[rev-vdW-DF2] monolayer H-WTe2 on a polar α-In2Se3-type Ga2S3 monolayer, 1×1 on 1×1 cells, the polar layer strained to fit, as the polar layer's dipole switches from away from H-WTe2 to toward it (remark: not checked against measurements; rough, as the gap is nearly or fully closed): change in electrostatic potential discontinuity (vacuum above the slab minus vacuum below it) = 2.652 V, change in the valence band offset (H-WTe2's edge minus the polar layer's) = -1.216 eV, change in the conduction band offset (H-WTe2's edge minus the polar layer's) = -1.113 eV, change in the mean electrostatic potential at H-WTe2's atoms relative to the polar layer's = 1.197 V
[optB86b-vdW] monolayer of SnSe2 atop a polar In2Te3 monolayer isostructural with α-In2Se3, 2×2 on √3×√3R30° supercell, mismatch taken by the polar layer, difference toward-SnSe2 minus away-from-SnSe2 dipole (remark: not checked against measurements; rough, as the gap is nearly or fully closed): change in electrostatic potential discontinuity (vacuum above the slab minus vacuum below it) = 1.285 V, change in the site-averaged electrostatic potential difference (SnSe2 minus polar layer) = 0.486 V
[rev-vdW-DF2] monolayer of SnS2 atop a polar In2Te3 monolayer isostructural with α-In2Se3, 2×2 on √3×√3R30° supercell, mismatch taken by the polar layer, difference toward-SnS2 minus away-from-SnS2 dipole (remark: not checked against measurements; rough, as the gap is nearly or fully closed): change in electrostatic potential discontinuity (vacuum above the slab minus vacuum below it) = 0.979 V, change in the site-averaged electrostatic potential difference (SnS2 minus polar layer) = 0.152 V